| compound | space group | theory | spectral position of the reflectivity minimum [nm] | R at the reflectance dip [%] |
|---|---|---|---|---|
| Y2Ru2Si2B | C2/m | r2SCAN | 660 | 41 |
| Sc3Zn4Ge4 | C2/m | r2SCAN | 610 | 52 |
| trigonal Ti₂C | P3̄m1 | r2SCAN | 600 | 37 |
| monoclinic Ru₂As₃ | C2/m | r2SCAN | 490 | 44 |
| hexagonal Ca₆Ir₅Al₇ | P6₃/mcm | r2SCAN | 550 | 45 |
| ZrOsGe | P-62m | r2SCAN | 690 | 43 |
| orthorhombic Cs₂CoBr₄Cl₂ | Immm | r2SCAN+U+rVV10 | 700 | 3 |
| hexagonal Y₃CuGa₃Si₂ | P6̄2m | r2SCAN | 500 | 51 |